(110) Rh2CuAl surface (space group Fm-3m), film thickness 10.4 Å / r2SCAN / work function 4.89 eV
ordered Hf0.5Ti0.5Ni, thin (11-20)-oriented layer, film thickness ~8 Å, plane indexed on the ordered lattice / optB88-vdW / work function 3.93 eV
SrMgAgSn2 (space group I-4m2), (100) surface, 13.8 Å film / r2SCAN+D3(BJ) / work function 3.59 eV
PdNiSn4 (space group P4/mmm), (101) surface, 14.6 Å film / r2SCAN / work function 4.31 eV
SrNi2P2 (space group I4/mmm), (100) surface, 15.6 Å film / r2SCAN-L / work function 3.94 eV
(001) La8Al2Ge surface (space group C2/m), film thickness 6.7 Å / r2SCAN / work function 3.05 eV
(100) PrCrO4 surface (space group I4_1/amd), film thickness 7.2 Å / r2SCAN / work function 4.97 eV
(10-10) ScAl2 surface (space group P6_3/mmc), film thickness 9.2 Å / optB88-vdW / work function 3.74 eV
Fe3Co4, (001) film, about 10 Å thick ({100} on the underlying cubic axes) / WC / work function 3.77 eV
(110) Ta2Ru3IrAl2 surface (space group P4mm), film thickness 4.3 Å / r2SCAN / work function 4.68 eV
Ta2Ru (space group I4/mmm), (001) surface, 9.7 Å film / vdW-DF2 / work function 4.52 eV
(11-20) TiIrGe surface (space group P-6m2), film thickness 8.5 Å / v2-sregTM / work function 4.60 eV
(10-11) GdGa2 surface (space group P6/mmm), film thickness 10.8 Å / r2SCAN / work function 4.01 eV
(010) SiC surface (space group Amm2), film thickness 9.4 Å / r2SCAN / work function 4.51 eV; vs experimental value: SiC (phase not stated): work function = 3.5 eV (apparent (Richardson) work function, thermionic emission)
(010) Ag2Te3 surface (space group Immm), film thickness 13.0 Å / HISS (remark: doubtful) / work function 3.82 eV
(001) NaCl-type ThC surface, film thickness 5.3 Å / rev-vdW-DF2 / work function 2.92 eV